First-principles data

compound & symmetry & case & functional & remark & result \\
\hline
cubic boron arsenide & - & carbon dopant on an arsenic site & r²SCAN with HSE06 band edges & this method missed its lab check & most positive stable charge 0.00 e; minimum stable charge state -1 e \\
HfZrO4 & P-1 & interstitial Si, an ordered alloy & r²SCAN with HSE06 band edges & a lower state may be missing; the host's gap may be too narrow & (+2/0) CTL above the VBM 4.22 eV; (+2/0) CTL below the CBM 1.16 eV \\
underdense amorphous InGaZnO4 of density 5.24 g/cm³ & - & H atom (neighbours Zn at 1.61 Å (which has 3 O), Zn at 1.72 Å (3 O); nearest O at 2.63 and 2.67 Å) at interstitial H (charge -1; as H on metal; nearest metals Zn at 1.6 Å, Zn at 1.7 Å, Ga at 3.0 Å, In at 3.1 Å and Zn at 3.1 Å) & HSE06 on r²SCAN geometries & such values missed their lab check, which had only other elements; a learned potential made the glass; usually not the lowest form at this charge; includes a lasting rearrangement of the glass & quadrupolar coupling C_Q(²H) 0.061 MHz; asymmetry parameter η of the electric field gradient tensor 0.56 \\
fluorite calcium fluoride & - & phosphorus dopant on a calcium site & r2SCAN & this charge state isn't settled & Bader charge on P for defect charge state q = +3 4.04 e; Bader charge on P for defect charge state q = +1 2.32 e; Bader charge on P for defect charge state q = 0 1.59 e; Bader charge on P for defect charge state q = -1 0.69 e; Bader charge on P for defect charge state q = -2 0.07 e; Bader charge on P for defect charge state q = -3 -0.69 e \\
adlayer of Cp on Al/Sc-terminated Al3Sc(111) & - & in-plane cell area 2.03 nm² & optB88-vdW//rev-vdW-DF2 & not checked against measurements; the surface itself rearranges & E_f per adsorbate at 3.0 nm⁻² (average, referenced to CH4(g) and H2(g)) 4.53 eV; E_f per adsorbate at 3.4 nm⁻² (average, referenced to CH4(g) and H2(g)) 4.56 eV \\
monoclinic (P21/c) Hf0.5Zr0.5O2 with Nd on 12.5% of the cation sites and compensating vacancies on 3.12% of the O sites & - & stress-free, one quasi-random Hf14Zr14Nd4O62 cell & r²SCAN+rVV10 & - & effective coordination number (ECN) of Nd 6.7; average bond distance of Nd to its bonded neighbors 2.356 Å; effective coordination number (ECN) of Hf 6.5; average bond distance of Hf to its bonded neighbors 2.122 Å; effective coordination number (ECN) of Zr 6.5; average bond distance of Zr to its bonded neighbors 2.139 Å \\
the C40 TaSi2(0001) / 4 atomic planes of hcp Ru(0001) / C40 TaSi2(0001) junction & - & listed from the bottom up, matched at 1:3:1 surface cells, strained by up to 1.3%, close-packed rows parallel & LAK + Landauer transport & the same calculation in r2SCAN missed its lab check on sharp joins of pure metals; an idealized interface; a lower structure may exist & specific resistance (resistance × area) 4.75 fΩ m²; mean probability of electron backscattering at the interface 61.6 %; Landauer–Büttiker conductance per unit area 0.1297 ×10¹⁵ S/m² \\
hexagonal palladium silicide & - & - & PBEsol + Boltzmann transport & the same calculation in r2SCAN missed its lab check & phonon-limited electron mean free path at 295 K along the a axis, calculated as ρλ divided by the phonon-limited resistivity 10.0 nm; c-axis electron mean free path at 295 K, ρλ/ρph 8.69 nm; electron mean free path along [100], weighted by contribution to the current, at 295 K 10.4 nm; current-weighted average electronic mean free path in the c direction at 295 K 9.44 nm \\
N on O's site in amorphous In-Zn oxide (In:Zn = 1:3) & - & at an O site originally bonded to Zn at 1.93 Å, Zn at 2.02 Å, Zn at 2.03 Å, In at 2.11 Å & HISS & a learned potential made the glass; not checked against measurements, and a related check on crystals missed; a single hole may be bound too weakly; one site in one model & (+1/0) CTL below the CBM 1.23 eV; (0/−1) CTL below the CBM 1.11 eV; (+1/0) CTL above the VBM 1.74 eV; (0/−1) CTL above the VBM 1.86 eV \\
gaseous SnH3(NCO) & - & name: trihydrido(isocyanato)tin & binary-encounter-Bethe (BEB) theory on Hartree-Fock orbitals with an ωB97M-V threshold & not checked against measurements & maximum total ionisation cross section by electron impact 8.67 Å²; electron energy E_max at peak ionization cross section 77 eV \\
gas-phase dissociation MoF5(NHMe) → MoF4(NHMe) + F & - & - & PBE0-D3(BJ)//ωB97X-D3(BJ) & not checked against measurements & BDE at 0 K 3.18 eV \\
gas-phase dissociative ionization e⁻ + SnH2(thf) → SnH(thf)⁺ + H + 2 e⁻ & - & thf: tetrahydrofuran & ωB97M-V//ωB97X-D3(BJ) & not checked against measurements & thermochemical onset at 0 K 8.49 eV \\
RuAl(110) at a terrace Cl density of 6.0 per nm² & - & etch step *AlCl2 + *Cl → AlCl3(g) (the Al is an adatom, and takes Cl from the terrace), surface area of 1.00 nm² per cell & rev-vdW-DF2//r²SCAN+rVV10 & not checked against measurements; its electronic state is in doubt; r2SCAN+rVV10's magnetism here may be an artefact & Ea 0.14 eV; overall activation energy with desorption included, taken as the largest climb from any state to a later one 2.11 eV \\
clean MgO(100) surface & - & etch step NF3(g) → F (on 1 Mg) + NF2 (on 3 Mg and 1 O) (NF3 breaking its N-F bond), simulation cell of 1.41 nm² & rev-vdW-DF2//r²SCAN+rVV10 & not checked against measurements & reaction barrier measured from the adsorbed initial state 0.85 eV; barrier height relative to the separated reactants 0.62 eV; reverse activation energy 1.35 eV; overall forward barrier (maximum energy rise between any two states in reaction order) 0.85 eV \\
the gas-phase dissociative electron attachment e⁻ + Nb(NMe2)5 → Nb(NMe2)4 + NMe2⁻ & - & - & r²SCAN-D4//ωB97X-D3(BJ) & not checked against measurements & thermochemical onset at 0 K 1.72 eV \\
amorphous Ga2O3 & - & O atom (neighbours Ga at 1.82 Å (which has 3 O), Ga at 1.87 Å (5 O), Ga at 1.89 Å (5 O); 3.2 Å from the defect) at an O vacancy (charge +1; the missing O was bonded to 3 Ga; nearest metals Ga at 1.8 Å, Ga at 1.9 Å, Ga at 2.2 Å, Ga at 3.4 Å and Ga at 3.5 Å) & HSE06 on r²SCAN geometries & not checked against measurements; a learned potential made the glass; this form is never the stable one in HSE06 & ¹⁷O isotropic hfcc -47.9 MHz; smallest-magnitude ¹⁷O A-tensor principal component -40.1 MHz; principal ¹⁷O HFCC (middle in magnitude) -40.4 MHz; largest-magnitude principal value of the ¹⁷O hyperfine tensor -63.2 MHz \\
TaSi2 (tantalum disilicide) & P6_222, no. 180 & tungsten diffusing by the vacancy mechanism, Ta sublattice, paired with V_Ta, rich limits at the elemental references or the onset of spontaneous vacancy formation, other compounds not considered & PBEsol on r²SCAN geometries & the same calculation in r2SCAN missed its lab check; a lower path may be missing; diffusion in real samples may be far faster & Ta-rich activation energy for diffusion via equilibrium vacancies 8.89 eV; Si-rich activation energy for diffusion via equilibrium vacancies 7.14 eV \\
amorphous InZnO_x (In/Zn = 1/5) & - & Zn atom (bonded to 4 O at 1.91 to 2.03 Å), non-defective cell, melt-quench realization 2 & LAK on r²SCAN geometries & such values missed their lab check; a learned potential made the glass; the sign means little, as η is near 1 & ⁶⁷Zn quadrupole coupling C_Q (eQV_zz/h) 18.7 MHz \\
zinc-blende indium arsenide & F-43m, no. 216 & hydrogen dopant on an arsenic site, net charge +2, off-centre H in the optimised geometry, akin to an interstitial with an adjacent vacancy, scattering by mobile carriers omitted & HSE06 (partly with r²SCAN force constants) + T-matrix and Boltzmann transport & the same calculation in r2SCAN missed its lab check on dopants that give free carriers; the defect's scattering is probably a little low & lattice thermal conductivity at 300 K for a defect concentration of 1 × 10¹⁷ cm⁻³ 27.1 W/m-K; lattice thermal conductivity at 300 K for a defect concentration of 1 × 10¹⁸ cm⁻³ 25.6 W/m-K; lattice thermal conductivity κl (300 K, 1e19 defects/cm³) 19.0 W/m-K; lattice thermal conductivity κL (300 K, 1e20 defects/cm³) 9.32 W/m-K; phonon thermal conductivity at 300 K and a defect density of 1 × 10²¹ cm⁻³ 3.68 W/m-K \\
Cl2 adsorbed on Ru(0001) bearing a monolayer H overlayer in fcc hollows & - & coverage 0.99 × 10¹⁴ cm⁻², molecular state & r²SCAN+rVV10 & at best metastable, as a reacted form is lower in r2SCAN+rVV10 & shortest non-bonded adsorbate Cl to surface Ru distance 3.33 Å; largest Cl-Cl bond length change upon adsorption 0.057 Å \\
Si dangling bond (backed by three O) with added O near the interface of SiO2 on Si(001) & - & 3.1 Å into the a-SiO2 from interface 1 & HSE06 & one site in one model; the defect moves or rebonds away from this site & M_tot (spin) for charge state -1 0.00 μ_B; nearest-neighbor distance of the O atom, to H, charge state -1 1.047 Å; q_IAO(O), charge state -1 -0.89 e \\
gaseous GaH2(AsH3) & - & name: (arsine)dihydridogallium & ωB97M-V//ωB97X-D3(BJ) & - & Ga(4p) character of the attached electron's orbital at the anion's equilibrium geometry 53 %; Ga(4s) character of the attached electron's orbital at the anion's equilibrium geometry 24 %; H(1s) character of the attached electron's orbital at the anion's equilibrium geometry 18 %; rms radius of the added electron's orbital at the anion equilibrium geometry 2.1 Å \\
SiO2/4H-SiC (polar faces) & - & Si atom (bonded to 4 C at 1.78 to 1.89 Å; 2.6 Å from the defect's centre; 3.6 Å into the 4H-SiC from the interface at the C face (000-1) of 4H-SiC) at interstitial C (charge 0; spin moment 2 μB; 6.1 Å into the 4H-SiC from the interface at the C face (000-1) of 4H-SiC) in a stack & r²SCAN ΔSCF on HSE06 geometries & atoms' shifts narrowly missed their lab check; one small model of the interface; the mean of any spin-split line; the frozen core made Si's shifts 12% too large in test molecules & EB(Si 2p) − ⟨EB⟩(Si 2p inside defect-free 4H-SiC) -0.35 eV \\
intermediate formed when IrF6 undergoes gas-phase ligand exchange with BCl3 to yield IrClF5 and BCl2F & - & quartet, whose only reacting bonds are the old Ir-F and the new B-F & PBE0-D3(BJ)//ωB97X-D3(BJ) & not checked against measurements; strong spin-orbit coupling is left out & enthalpy at 298 K with respect to the infinitely separated reactants 48.7 kJ/mol \\
Ge (germanium) & Fd-3m, no. 227 & In on Ge's site at the coherent twin boundary on (111), q = 0, including its carrier, as in heavily doped material & r²SCAN (VASP) & - & relaxation volume far from the fault 11.2 Å^3 \\
hydroxylated monoclinic ZrO2(-111), with 2.3 terminal OH, 2.3 bridging OH and 2.3 H2O per nm² & - & etch step *Zr + *OH + HBr(g) → *Zr-Br + H2O(g) (HBr turning OH into H2O), simulation cell of 1.33 nm² & r²SCAN+rVV10 & - & computed thin-slab bandgap (before the etch step, surface states included) 4.48 eV; computed Eg (thin slab with surface states, after the step, any gaseous product desorbed) 4.14 eV \\
4H-SiC (P63mc) with Sb on 6.25% of the Si sites (3.0×10²¹ cm⁻³) & - & periodic array of neutral dopants, site beside 4 C (quasi-cubic), at the undoped r2SCAN lattice, site symmetry 3m, no spin-orbit coupling & HSE06 on r²SCAN geometries & this method missed its lab check; another form is close in energy, and other methods may prefer it & optical (conductivity) effective mass of electrons 0.495 m₀; unscreened plasma frequency 2.90 eV \\
substitutional H at the O site in an amorphous HfO2 stack between TaN(001) electrodes & - & 1.7 Å from the outermost electrode layer at interface 1, site with 3 Hf + 1 Ta nearest neighbours, areal density 8.0×10¹³ cm⁻² & HSE06 & one site in one model & Bader electron transfer from the defect to the electrode 0.52; Bader charge on H -0.64 e \\
amorphous Al2O3 with 7.2 OH per nm² & - & O atom (bonded to C and Ti, and to Al of the surface) of intact adsorbed Ti(OMe)4, coverage 0.90 per nm² & PBEsol ΔSCF on r²SCAN+rVV10 geometries & its lab check passed, but had no case like this; one small patch, and a learned potential made the glass; the surface is metastable, as it has a lower form & O 1s binding energy (referenced to the vacuum level of the adsorbate-free surface, calibrated to one measured line) 537.63 eV; binding energy offset of the oxygen 1s photoemission peak from the substrate's own peak 1.59 eV \\
one Cs atom on free-standing monolayer h-BN with a single B vacancy whose 3 rim atoms are replaced by O & - & where it lands & r²SCAN+rVV10 & this method missed its lab check & magnitude of z relative to the sheet midplane 2.84 Å \\
amorphous In-Zn oxide (In:Zn = 5:1) & - & O atom (bonded to 3 In and 1 Zn; 2.96 Å from the defect) at an O vacancy (charge 0; the missing O was bonded to 3 In; nearest metals In at 1.9 Å, In at 2.5 Å, In at 2.5 Å, In at 3.1 Å and In at 3.3 Å) & LAK on r²SCAN geometries & such values missed their lab check; a learned potential made the glass; it may ionize in a larger cell; the sign means little, as η is near 1 & ¹⁷O NMR quadrupolar coupling parameter C_Q 3.34 MHz \\
amorphous indium gallium zinc oxide with an atomic ratio of In:Ga:Zn = 3:1:2 & - & O atom (bonded to 4 In; 3.99 Å from the defect) at an O vacancy (charge 0; the missing O was bonded to 2 In and 1 Ga; nearest metals In at 1.5 Å, In at 1.6 Å, Ga at 2.9 Å, Ga at 3.1 Å and In at 3.4 Å) & r2SCAN & not checked against measurements; a learned potential made the glass; it may ionize in a larger cell; includes a lasting rearrangement of the glass; with the core hole its sign may differ & O 1s binding energy shift without final-state effects, relative to the O average in the defect-free film -0.03 eV; initial-state chemical shift of the O 1s XPS binding energy from the same atom's defect-free value -0.34 eV \\